Within PBEsol ΔSCF on r2SCAN+rVV10 geometries, a surface Zr atom (bonded to 4 O and 2 F; 1.1 Å below the surface's top heavy atom; one of 4 alike) of fluorinated monoclinic ZrO2(001), with 7.5 bridging F per nm² (remark: its lab check passed, but had no case like this; less sure for a transition metal in a compound) is found to have a core-level Zr 3d5/2 binding-energy shift (relative to the substrate's own line) of 0.20 eV.
the gas-phase dissociative electron attachment e⁻ + CuMe2 → CuMe⁻ + CH3 was studied in ωB97M-V//ωB97X-D3(BJ) (remark: not checked against measurements; the double hybrid and the other functionals disagree), where its thermochemical threshold energy at 0 K equals 0.89 eV.
Within r2SCAN+rVV10, the reaction GeH2* → Ge* + H2(g) (elimination from an adsorbed fragment; the group's H leaves with one of its own H atoms) bridging neighbouring atoms of two dimers in one row (Si and Si) on otherwise bare Si(001)-(2×1) (A = 2.36 nm² per surface cell) (remark: a state with two lone dangling bonds may have a lower, spin-polarized form) is found to have a zero-point correction to the reaction energy (to the separated products) of -0.13 eV.
gaseous P(iPr)Cl2 (name: dichloro(isopropyl)phosphine) was studied in ωB97X-D3(BJ), where its Hirshfeld charge on the P atom equals 0.19 e, its Hirshfeld charge on the isopropyl ligand equals 0.00 e and its Hirshfeld charge on each Cl atom equals -0.10 e.
Within r²SCAN, near-interfacial V_In defect with one H atom added, a-Al2O3 on a-In3GaZn2O8 (a-In3GaZn2O8 side of interface 1, d = 2.3 Å) (remark: one site in one model; the glass itself may hold the carrier; the passivant doesn't stay bonded at the defect; the same calculation in HSE06 missed its lab check) is found to have a transition level above valence band of amorphous In3GaZn2O8 (+1/0) of 0.36 eV.
One HF molecule in organosilicate glass (SiCOH) with 25% of the bridging O atoms replaced by CH2 (Si32C16O48H32 supercell) (in the ring of 7 Si, 1 C and 6 O forming one cell's limiting constriction, whose centre lies 2 Å from the nearest atom of the undistorted network, shortest contact 1.45 Å for H···O) was studied in r2SCAN+rVV10 (remark: the glass is a bond-switching model), where its length of the hop over the barrier equals 3.8 Å, its largest net move of an atom of the glass in the hop over the barrier equals 0.5 Å, its barrier of that single hop from its shallower side (at coarser settings) equals 0.61 eV and its barrier of that single hop from its deeper side (at coarser settings) equals 0.62 eV.
An O atom (neighbours Zn at 1.99 Å (which has 4 O), Zn at 2.07 Å (5 O), In at 2.13 Å (4 O), In at 2.16 Å (4 O); 2.43 Å from the defect) at an O vacancy (charge 0; the missing O was bonded to 4 In; nearest metals In at 2.0 Å, In at 2.0 Å, In at 2.5 Å, In at 3.0 Å and Zn at 3.4 Å) in amorphous oxide with a metal composition of In:Ga:Zn = 10:1:1 (broadened by 1 eV, energy scale aligned to the experimental peak of ZnO) was studied in r2SCAN with a full core hole (remark: not checked against measurements; a learned potential made the glass; it may ionize in a larger cell), where its peak cross-section of the O K-edge absorption (1st of 3 peaks) equals 0.95 Mb, its peak cross-section of the O K-edge absorption (2nd of 3 peaks) equals 0.89 Mb and its peak cross-section of the O K-edge absorption (3rd of 3 peaks) equals 0.53 Mb.
A vacancy–O defect pair (V_Si–O_i) in β-silicon nitride (charge +3, spin 1/2, about C1 symmetry, nucleus: N with 1 O at 1.41 Å and 2 Si at 1.72 to 1.74 Å, 2.26 Å from the atom with the most spin) was studied in DD-PBE0 on HSE06 geometries, where its isotropic ¹⁴N hyperfine coupling a equals 5.60 MHz, its axial ¹⁴N hyperfine coupling b (A∥ = a + 2b) equals 1.22 MHz, its quadrupole coupling eQVzz/h of ¹⁴N equals 7.92 MHz and its net spin on the atom (in its Voronoi cell) equals 0.015 electrons.
a single Sb atom adsorbed on a free-standing 1H-MoS2 monolayer containing one substitutional Re at one Mo site was studied in rev-vdW-DF2 on r2SCAN+rVV10 geometries (remark: the same calculation in r2SCAN+rVV10 missed its lab check; may not be converged; a lower state that displaces an atom of the sheet isn't counted), where its binding energy (at its deepest site, against the free atom, positive if bound) equals 1.10 eV and its energy relative to an adatom on the pristine sheet (at its deepest site) equals -0.60 eV.
A surface Ru atom (bonded to 9 Ru, and to N of the adsorbate; 0.1 Å above the adsorbate-free surface's top heavy atom) beside reacted SiH2(NMe2)2 (split into C4H13N2Si (on Ru) and H (on Ru)) on clean Ru(0001) (adsorbed at a surface density of 0.99 × 10¹⁴ per cm²) was studied in PBEsol ΔSCF on r2SCAN+rVV10 geometries (remark: its lab check passed, but had no case like this; other products may be lower), where its core-level Ru 3d5/2 binding energy (from the Fermi level, calibrated to one measured line) equals 279.87 eV and its core-level Ru 3d5/2 binding-energy shift (relative to the substrate's own line) equals -0.12 eV.
Within HSE06-D3(BJ)//r2SCAN+rVV10, the reaction O-H* + (O)2Ti(OiPr)2* → (O)3Ti(OiPr)* + iPrOH (later ligand exchange; following O-H* + Ti(OiPr)4 → O-Ti(OiPr)3* + iPrOH and then O-H* + O-Ti(OiPr)3* → (O)2Ti(OiPr)2* + iPrOH; the grafted Ti is bonded to two O of the surface) on anatase TiO2(001) ALD starting surface with 4.7 terminal hydroxyls (OH) per nm² (A = 1.28 nm² per surface cell) (remark: not checked against measurements) is found to have a reaction energy (to the separated products, at the best site found) of 1.09 eV.
Within r2SCAN+rVV10, an N atom (bonded to 3 H, and to Hf of the surface) of intact adsorbed NH3 on amorphous HfO2 surface with OH at an areal density of 6.7 nm⁻² (adsorbed at a surface density of 0.84 × 10¹⁴ per cm²) (remark: one small patch, and a learned potential made the glass) is found to have a shortest bond length N-H of 1.01 Å, a longest bond length N-H of 1.02 Å, a bond length N-Hf (to the surface) of 2.42 Å and a height above the adsorbate-free surface's top heavy atom of -1.4 Å.
gaseous SiHF2⁻ (singlet, anion of: difluorosilyl radical) was studied in ωB97X-D3(BJ), where its Si-H distance equals 1.565 Å, its Si-F distance (center to ligand) equals 1.688 Å, its F-Si-F angle equals 98 degrees, its smallest F-Si-H angle equals 95 degrees and its largest F-Si-H angle equals 96 degrees.
the reaction Pt(CO)2(NH3)(g) + e⁻ → Pt(CO)2(g) + NH3⁺(g) + 2e⁻ was studied in r2SCAN-D4//ωB97X-D3(BJ) (remark: not checked against measurements), where its thermochemical threshold energy at 0 K equals 10.52 eV.
A B-on-Al substitution (B_Al) in ordered Sc0.125Al0.875N [Cm, monoclinic] (chemically ordered alloy, 4b site, 4 N neighbors, mean bond length 1.89 Å) was studied in r²SCAN, where its Bader charge of the B atom (defect charge 0) equals 2.20 e and its Bader charge of the B atom (defect charge -1) equals 1.83 e.
Bi on Ge's site next to a vacancy of Ge in diamond-cubic Ge [Fd-3m] (net spin 1 μB at charge -2 and 0 μB at charge -3) was studied in HISS (remark: such barriers missed their lab check, and real ones can be far lower), where its classical capture barrier from the configuration-coordinate curves (electron capture at charge -2) equals 0.09 eV and its Marcus capture barrier (electron capture at charge -2) equals 0.16 eV.
Cl diffusion along the Σ3 (111)[1-10] symmetric tilt grain boundary in bcc Mo was studied in RPBE (remark: the same calculation in r2SCAN missed its lab check), where its migration barrier of the Cl interstitial or interstitialcy (along [1-10]) equals 1.25 eV and its migration barrier of the Cl interstitial or interstitialcy (along [11-2]) equals 1.27 eV.
W on the Si site at the (112)[1-10] symmetric tilt grain boundary in C11b MoSi2 (areal solute density 1/0.82 nm⁻²) was studied in PBEsol (remark: not checked against measurements), where its Rice-Wang change in the work of separation per solute atom (negative if embrittling) (solute at its most stable site on either fracture surface) equals 0.17 eV.
cyclo[CCHCH2CHCHCHCHCH]* on Si-terminated IrSi(011) (lattice axes b < a < c) was studied in rev-vdW-DF2 (remark: this method missed its lab check), where its formation energy (against CH4(g) and H2(g)) equals 8.33 eV.
Within HSE06-D3(BJ)//r2SCAN+rVV10, the reaction OH* + Hacac → acac* + H2O (Hacac = acetylacetone (enol)) on Cu2O(100) slab with 5.6 bridge-bonded OH per nm² (native Cu oxide model) (A = 1.43 nm² per cell) (remark: not checked against measurements) is found to have a reaction energy (from the separated reactants to the adsorbed products) of -0.20 eV, a reaction energy (from the separated reactants to the separated products) of -0.27 eV and a desorption energy of the gaseous product of -0.07 eV.
Within a collision-limit estimate on ωB97M(2)//PBE0-D3(BJ) with Lindemann falloff, the gas-phase reaction cyclo[C(CH(CH3)2)CH2CH2CH(CH3)CH2CH] → cyclo[C(CHCH3)CH2CH2CH(CH3)CH2CH] + CH3 (remark: not checked against measurements) is found to have a log10 of an upper bound on the rate constant in s⁻¹ (300 °C, in 100 Pa of N2) of -9.7.
Within ωB97X-D3(BJ), gaseous Ta(iPr)Cl4⁻ (doublet, anion of: tetrachloro(isopropyl)tantalum) is found to have a Hirshfeld charge on the Ta atom of 0.45 e, a Hirshfeld charge on the isopropyl ligand of -0.27 e, a least positive Hirshfeld charge on one Cl atom of -0.34 e, a most positive Hirshfeld charge on one Cl atom of -0.26 e, a Hirshfeld spin population on the Ta atom of 0.78 and a Hirshfeld spin population on the isopropyl ligand of 0.04.
An Al-on-C substitution (Al_C) in beta-silicon carbide (1 × 10²⁰ defects per cm³ in the +3 charge state, 2 unpaired spins each, aluminum displaced to an interstitial-like position next to its vacated site, excluding scattering by free carriers) was studied in HSE06 (partly with r2SCAN force constants) + T-matrix and Boltzmann transport (remark: the same calculation in r2SCAN missed its lab check on dopants that give free carriers; the defect's scattering is probably a little low; leaves out scattering by the defect's spin or reorientation; from a small supercell, whose images affect the defect strongly), where its mean phonon-defect scattering rate (2 THz) equals 1.1 ns⁻¹, its mean phonon-defect scattering rate (3 THz) equals 8.3 ns⁻¹, its mean phonon-defect scattering rate (4 THz) equals 64 ns⁻¹, its mean phonon-defect scattering rate (6 THz) equals 280 ns⁻¹, its mean phonon-defect scattering rate (8 THz) equals 210 ns⁻¹ and its mean phonon-defect scattering rate (12 THz) equals 180 ns⁻¹.
ZrPd [Cmcm] (r2SCAN structure, axes a < c < b) was studied in HSE06 + Boltzmann transport with a constant mean free path (remark: the same calculation in r2SCAN missed its lab check; the lattice has imaginary phonons at 295 K in one or more functionals), where its ordinary weak-field Hall coefficient at 295 K (negative if electron-like) (field along a) equals -4.17 ×10⁻¹⁰ m³/C, its ordinary weak-field Hall coefficient at 295 K (negative if electron-like) (field along b) equals 0.821 ×10⁻¹⁰ m³/C, its ordinary weak-field Hall coefficient at 295 K (negative if electron-like) (field along c) equals -4.08 ×10⁻¹⁰ m³/C and its ordinary weak-field Hall coefficient at 295 K (negative if electron-like) (averaged over directions) equals -2.48 ×10⁻¹⁰ m³/C.
LiRh3 [Imm2, orthorhombic] (r2SCAN-optimized geometry with lattice parameters a < c < b) was studied in r2SCAN + SOC + Boltzmann transport with a constant relaxation time (remark: the same calculation in r2SCAN missed its lab check on Hall coefficients for a constant mean free path; so anisotropic that a polycrystal's value can lie far from the mean), where its ordinary weak-field Hall coefficient at 295 K (negative if electron-like) (field along a) equals 0.589 ×10⁻¹⁰ m³/C, its ordinary weak-field Hall coefficient at 295 K (negative if electron-like) (field along b) equals 0.912 ×10⁻¹⁰ m³/C, its ordinary weak-field Hall coefficient at 295 K (negative if electron-like) (field along c) equals 1.25 ×10⁻¹⁰ m³/C and its ordinary weak-field Hall coefficient at 295 K (negative if electron-like) (averaged over directions) equals 0.916 ×10⁻¹⁰ m³/C.
A Zn atom (neighbours O at 1.85, 1.88 and 1.92 Å; nearest metal Zn at 2.89 Å; 4.51 Å from the defect) at an O vacancy (charge +1; the missing O was bonded to 2 Ga and 1 Zn; nearest metals Ga at 1.7 Å, Ga at 1.7 Å, Zn at 2.0 Å, Zn at 3.1 Å and Zn at 3.5 Å) in amorphous oxide with a metal composition of In:Ga:Zn = 1:3:6 was studied in HSE06 on r2SCAN geometries (remark: not checked against measurements; a learned potential made the glass; the isotropic part lacks core polarization; this form is never the stable one in HSE06), where its isotropic ⁶⁷Zn hyperfine coupling equals 14.9 MHz, its principal ⁶⁷Zn hyperfine value (smallest in size) equals 14.3 MHz, its principal ⁶⁷Zn hyperfine value (middle in size) equals 14.5 MHz and its principal ⁶⁷Zn hyperfine value (largest in size) equals 16.1 MHz.
Within TASK on r2SCAN+rVV10 geometries, a short-circuited metal-insulator-metal stack (metal: Ta(110), insulator: wurtzite AlN(0001)) (8 cation layers thick, bcc Ta strained to match the film, abrupt interfaces, single domain) (remark: not checked against measurements) is found to have an out-of-plane electric field in the film (negative if it opposes the polarization) of 4.6 MV/cm.
Within r²SCAN, InGaZnO4:Hf (R3m) at a doping concentration of 7.7×10²⁰ cm⁻³ (6.25% of Ga replaced) (non-SOC calculation, crystal with distinct Ga and Zn layers, ordered array of charge-neutral dopants, undoped lattice constants from r2SCAN) (remark: not checked against measurements) is found to have a Fermi level above the conduction band edge (undoped host with as many electrons in jellium) of 1.003 eV.
the gas-phase silylation NbF5 + Si2Cl6 → Nb(SiCl3)F4 + SiCl3F was studied in CCSD(T)//ωB97X-D3(BJ) (remark: not checked against measurements), where its reaction enthalpy at 298 K equals 12.7 kJ/mol.
Ga/Cl co-substituted rutile TiO2 (2 Ti-site Ga and 2 O-site Cl per 8 f.u.) (most stable arrangement identified, unstressed, Cm (No. 8), ideal rutile frame with a ≤ b, mechanically clamped monodomain at 0 K) was studied in PBEsol (remark: the same calculation in r2SCAN+rVV10 missed its lab check; the cell is polar, so this may be a frozen ferroelectric's response; undoped rutile TiO2 comes out much too soft), where its lowest principal static permittivity equals 19.8, its middle principal static permittivity equals 44.9 and its highest principal static permittivity equals 50.0.
Within ωB97M-V/SMD//B3LYP-D4, HF2⁻-mediated B–O bond scission in the B2O3 model cluster B(OH)2-OB(OH)2 in water (3 added explicit waters, c(etchant) = 1 mol/L, along the associative path) (remark: this method missed its lab check) is found to have a gas-phase electronic part of the Gibbs energy barrier at 25 °C of -67.0 kJ/mol, a continuum solvation part of the Gibbs energy barrier at 25 °C of 44.7 kJ/mol, a zero-point part of the Gibbs energy barrier at 25 °C of 12.5 kJ/mol, a thermal enthalpy part of the Gibbs energy barrier at 25 °C of -3.2 kJ/mol and an entropic (-TΔS) part of the Gibbs energy barrier at 25 °C of 60.2 kJ/mol.
Within rev-vdW-DF2, the Sb adatom defect in free-standing monolayer MoSe2 (2H phase) (remark: such values missed their lab check) is found to have a transition level above valence band (+1/0) of 0.29 eV, a transition level below conduction band (+1/0) of 1.21 eV, a transition level relative to the vacuum level (+1/0) of -5.25 eV, a transition level above valence band (0/-1) of 1.32 eV, a transition level below conduction band (0/-1) of 0.17 eV and a transition level relative to the vacuum level (0/-1) of -4.21 eV.